Computed values

1. ZrSSe, sheet: MS2 effective mass of electrons 0.47 mₑ
2. Ga2B2N3P [Pmm2]: LDA effective mass of electrons 0.50 mₑ
3. Al1 Ga1 O3 [R3c, No. 161], -0.5% isotropic strain within the (0001) plane: PBE effective mass of electrons 0.35 mₑ
4. Cl3 Nb1 O1 [P42/mnm, No. 136], P = 1.5 GPa: rSCAN effective mass of electrons 1.03 mₑ
5. ramsdellite MnO2 [Pnma], -1.5% biaxial strain in the (001) plane: PBE (remark: doubtful) effective mass of electrons 2.27 mₑ
6. Al3 In1 O8 Zn2 [Cm, No. 8], -4.5% isotropic strain within the (100) plane: PBE+D3(BJ) effective mass of electrons 0.31 mₑ
7. GdLaO3 [P3m1]: LDA (remark: doubtful) effective mass of electrons 6.91 mₑ
8. S1 Se4 Zn5 [R3m, No. 160], +1% biaxial strain in (0001), no Poisson relaxation: WC effective mass of electrons 0.11 mₑ
9. Pb2SbBr [P3m1]: WC effective mass of electrons 0.37 mₑ
10. M'-YTaO4, -2.4% isotropic strain within the (001) plane: PBEsol effective mass of electrons 1.79 mₑ
11. Hf1 O4 Si1 [P-6m2, No. 187], -4.5% biaxial strain in (0001), no Poisson relaxation: PBEsol effective mass of electrons 0.68 mₑ
12. Al1 Li1 O2 [P4mm, No. 99]: rev-vdW-DF2 effective mass of electrons 0.41 mₑ